Computed values

[r²SCAN] Ti8CN3 (C2/m, monoclinic): number of electrons outside the atoms per formula unit = 0.11
[r2SCAN+rVV10 with HSE06 band edges] tetragonal KN3(001)/cubic PbSe(100) interface (remark: this method missed its lab check): conduction band lineup (KN3 measured from PbSe) = 2.86 eV
[r2SCAN with HSE06 band edges] orthorhombic-I HfO2 (Pbca), Er on Hf's site, in the growth that favours it most: midgap formation energy = -0.33 eV
[r2SCAN with spin–orbit coupling] magnesium manganese(III) oxide (I41/a, tetragonal): Mn orbital moment for magnetization along the c axis = 0.001 Bohr magnetons, Mn orbital moment for magnetization along the a axis = -0.012 Bohr magnetons
[r²SCAN] CoNi8 (I4/mmm): hyperbolic bandwidth = 0.00 eV
[r2SCAN+rVV10] BaAu2SnSeS3 (P1): per-axis rms displacement of Ba atoms from equilibrium at 0 K = 0.048 Å, per-axis rms displacement of Au atoms from equilibrium at 0 K = 0.041 Å, per-axis rms displacement of Sn atoms from equilibrium at 0 K = 0.041 Å, per-axis rms displacement of Se atoms from equilibrium at 0 K = 0.047 Å, per-axis rms displacement of S atoms from equilibrium at 0 K = 0.056 Å
[r²SCAN] zinc-blende cobalt mononitride: per-axis rms displacement of Co atoms from equilibrium at 0 K = 0.042 Å, per-axis rms displacement of N atoms from equilibrium at 0 K = 0.055 Å
[r²SCAN] NiPt6Au (P4/mmm, tetragonal): magnitude of e²qQ/h at the Au site = 29.6 MHz, Au NQR frequency ν_NQR (highest line) = 14.8 MHz
[r2SCAN with spin–orbit coupling] MnGe2F6 (P21/c): anisotropy constant K = 0.013 MJ/m³, magnetocrystalline anisotropy energy = 0.012 meV per magnetic atom
[r2SCAN+rVV10] I-42d SiO2(101) on P-31m CaSb2O6(11-20): work of separation = 2.04 J m-2, interfacial dipole shift = -0.09 eV
[r2SCAN+U] CaSc2VO6 (P1, triclinic): √⟨u_a²⟩ of Ca at 298 K = 0.079 Å, rms displacement of Ca along the b axis at 298 K = 0.080 Å, root-mean-square displacement of calcium along the c axis at 298 K = 0.088 Å, √⟨u_a²⟩ of Sc at 298 K = 0.067 Å, rms displacement of Sc along the b axis at 298 K = 0.068 Å, root-mean-square displacement of scandium along the c axis at 298 K = 0.069 Å
[r²SCAN] carborundum (P63mc, hexagonal), neutral Si vacancy defect (VSi), 2b position, (x, y, z) = (1/3, 2/3, 0.88), Si-rich chemical potential: formation energy without structural relaxation = 8.37 eV, change in net magnetic moment = 0.0 Bohr magnetons
[r²SCAN] SrIrO3 (R-3c, rhombohedral): principal component of the electric field gradient at the iridium site = 6.93 ×10²¹ V/m², η of the EFG at Ir = 0.03
[r²SCAN] SrIrGe2 (Cmcm): magnitude of e²qQ/h at the Ir site = 269 MHz, Ir NQR frequency ν_NQR (highest line) = 146 MHz
[r2SCAN+U] Eu6Mg7H26 (C2/m, monoclinic): Curie temperature = 18 K, mean-field transition temperature T_MF = 27 K, Curie–Weiss θ = 25 K, magnon bandwidth W = 3.2 meV, stiffness constant D in the magnon dispersion E = Dq² = 4.7 meV Å², exchange stiffness constant A_ex = 0.18 pJ/m
[GW (G0W0@r2SCAN)] La3Si6N11 (P4bm, tetragonal): calculated smallest direct band-gap energy E_g,dir = 4.65 eV, calculated E_gap with SO coupling = 4.66 eV, calculated minimum direct band gap with spin-orbit coupling = 4.66 eV
[r2SCAN+rVV10 shifted to the HSE06 gap] HgIn4Br4 (C2/m): coefficient of direct absorption for 589 nm light = 15 per μm, ideal solar cell efficiency η (thickness L = 0.5 μm, direct absorption) = 29.0 %
[r²SCAN] MgIrGe (P4/nmm, tetragonal): principal component of the electric field gradient at the iridium site = 5.65 ×10²¹ V/m², η of the EFG at Ir = 0.00
[GW (G0W0@r2SCAN)] Cu2CdGeSeS3 (Cm, monoclinic): calculated smallest direct band-gap energy E_g,dir = 1.35 eV, calculated E_gap with SO coupling = 1.35 eV, calculated minimum direct band gap with spin-orbit coupling = 1.35 eV
[r²SCAN] TaIr3Ga2 (P4/mmm, tetragonal): principal component of the electric field gradient at the tantalum site = 3.18 ×10²¹ V/m², magnitude of e²qQ/h at the Ta site = 243 MHz, Ta NQR frequency ν_NQR (highest line) = 52.2 MHz
[HSE06] zinc-blende indium monoarsenide (F-43m, cubic), Nb replacing In (NbIn): (+/2+) double donor level above the valence band = 0.03 eV, (+/2+) double donor level below the conduction band = 0.39 eV, (0/+) donor level above the valence band = 0.35 eV, (0/+) donor level below the conduction band = 0.07 eV
[r²SCAN] Ba2PtSn3 (Pmm2, orthorhombic): principal component of the electric field gradient at the platinum site = 19.5 ×10²¹ V/m², η of the EFG at Pt = 0.06
[r2SCAN+rVV10] SiO2(110) [I-42d] grown on monoclinic ZrSe3(001): shortest interatomic distance across the interface = 3.17 Å
[r2SCAN with spin–orbit coupling] VRhGe (Pnma, orthorhombic): V orbital moment for magnetization along the c axis = -0.004 Bohr magnetons